MgVIr$_{4}$Ga$_{2}$ (P4/mmm, no. 123) by BEEF-vdW => net magnetic moment μ 0.13 μ_B/atom